Simulation summary

[r2SCAN] Sr3Zn4Sn2 [C2/m]: reflectivity for light of wavelength 450 nm = 41 %, reflectivity for light of wavelength 550 nm = 52 %, reflectivity for light of wavelength 633 nm = 60 %, reflectivity for light of wavelength 650 nm = 61 %
[r2SCAN] SrCa5Ag6 [P2/m]: reflectivity for light of wavelength 450 nm = 51 %, reflectivity for light of wavelength 550 nm = 64 %, reflectivity for light of wavelength 633 nm = 59 %, reflectivity for light of wavelength 650 nm = 56 %